Calculated properties

compound; space group; method; remark; result
Cd₂OSe; #36; r2SCAN meta-GGA; -; "B/G 5.97; longitudinal sound velocity 3.67 km s⁻¹; shear sound velocity 1.36 km s⁻¹; average speed of sound 1.54 km s⁻¹; θ_Debye 168 K; minimum lattice thermal conductivity 0.48 W/m·K"
B₂Er₂Na₂O₇; #14; r2SCAN meta-GGA; 4f levels left out; "hull distance 0.0 meV/atom; mass density 5.89 g cm⁻³"
LaAuAl5; P4/mmm; r2SCAN meta-GGA; -; "imaginary part of the dielectric constant due to interband transitions at 3 eV 17; imaginary part of the dielectric constant due to interband transitions at 5 eV 6.6"
Ge₄IrRh₃Sr₂; #115; r2SCAN meta-GGA; -; "mean Bader basin volume V_Bader of Sr 17.8 Å³; mean Bader basin volume V_Bader of Rh 19.6 Å³; mean Bader basin volume V_Bader of Ir 22.3 Å³; mean Bader basin volume V_Bader of Ge 18.5 Å³"